Computed values

Task: estimate the HSE06+D3 result for C12H10Se2 (P2_1/c).
Answer: average of the 2 shortest interatomic distances from the Se site 1.916 Å

Q: What does r2SCAN+rVV10 give for Ge2BiSe3 (C2/m)?
A: The average of the 2 shortest interatomic distances from the Se site is 2.523 Å.

Task: estimate the r2SCAN+D3(BJ) result for C8H6Se2 (P21/c).
Answer: average of the 2 shortest interatomic distances from the Se site 1.872 Å